First-principles data

InPt$_2$ScSr (space group I$\bar{4}$m2, #119) | r²SCAN | Im ε$_{inter}$ at ħω = 0.5 eV: 41 | Im ε$_{inter}$ at ħω = 0.75 eV: 23 | Im ε$_{inter}$ at ħω = 1 eV: 21 | Im ε$_{inter}$ at ħω = 1.25 eV: 21 | Im ε$_{inter}$ at ħω = 1.5 eV: 14 | Im ε$_{inter}$ at ħω = 2 eV: 14